Computed values

When the band of the symmetric N-H stretch of weakly hydrogen-bonded NH2 bonded to Si (the higher in wavenumber of 2 such; 3 modes per cell) at the reacting site before the step N-H* + HfCl4 → N-HfCl3* + HCl on α-cristobalite SiO2(101) surface with 4.9 NH2/nm² (supercell cross-section 1.6 nm²) is calculated with DFT-PBEsol (remark: not checked against measurements; one of several forms of this termination), the surface-normal component of the infrared intensity per cell is 0.7 km/mol.
When the band of the Si-B stretch of BH2 bonded to Si (mixed with the motion of the slab's own bonds; one mode per cell) at the reacting site after the step BH3(g) → BH2* + H* (at two bonded surface atoms (bare Si and bare Si)) on otherwise H-covered Si(110) (1.3 nm² cell) is calculated with rev-vdW-DF2 (remark: not checked against measurements; the product may have lower forms), the surface-normal component of the infrared intensity per cell is 1.2 km/mol.